{"formula": "Zr₄GaGe₃", "sg": "No. 6", "xc": "r²SCAN", "Im ε_inter at ħω = 3 eV": 15, "Im ε_inter at ħω = 5 eV": 11}
{"formula": "C₁₄H₂₀O₃", "sg": "No. 2", "xc": "r2SCAN + spin-orbit coupling", "spin splitting ΔE_VB [meV]": 0.00, "linear spin-splitting coefficient for holes [eV Å]": 0.00, "conduction-band spin splitting [meV]": 0.00, "conduction-band spin-splitting coefficient α [eV Å]": 0.00}
{"formula": "C₄H₉Br₂NO₂Pb₂", "sg": "No. 2", "xc": "r2SCAN+rVV10", "C24 [GPa]": 0.3, "C25 [GPa]": -0.1, "C26 [GPa]": -0.7, "C34 [GPa]": -4.0, "C35 [GPa]": -0.9, "C36 [GPa]": 0.4}
{"formula": "Sr₂YF₈", "sg": "No. 2", "xc": "r²SCAN", "hole effective mass along [011̄] [m_e]": 3.9}
{"formula": "ordered Hf₀.₅Zr₀.₅Zn", "sg": "No. 123", "xc": "r²SCAN", "bulk elastic modulus [GPa]": 120}
{"formula": "Y4Mg5Sn6", "sg": "Cmc21", "xc": "r²SCAN", "ρ × λ (worst axis) [×10⁻¹⁶ Ω m²]": 264}
{"formula": "AgNiSe2", "sg": "R-3m", "xc": "r²SCAN", "volume dependence of the magnetic moment, ∂ln m/∂ln V": 1.53, "hydrostatic bulk modulus [GPa]": 82.5}
{"formula": "Tm₂Mo₃Si₄", "sg": "No. 14", "xc": "r²SCAN", "Tm 5d electron count per atom (filled states)": 2.4, "occupied Tm 5d band centre relative to E_F [eV]": -3.11, "Mo 4d electron count per atom (filled states)": 5.4, "occupied Mo 4d band centre relative to E_F [eV]": -2.67, "Si 3p electron count per atom (filled states)": 2.8, "occupied Si 3p band centre relative to E_F [eV]": -3.69}